DFT results

| compound | method | remark | inverse interfacial capacitance density in the optical limit [m²/F] | ΔEOT (frozen ions) [Å] |
|---|---|---|---|---|
| rhombohedral LaAlO3(10-14) (distorted by relaxation)/cubic Al(110) | r²SCAN+rVV10 | an idealized interface; this method failed its lab check | 0.0 | 0.0 |
| cubic ZrO2(110) (distorted by relaxation)/cubic NiAl(110) | r²SCAN+rVV10 | an idealized interface; this method failed its lab check | 0.1 | 0.0 |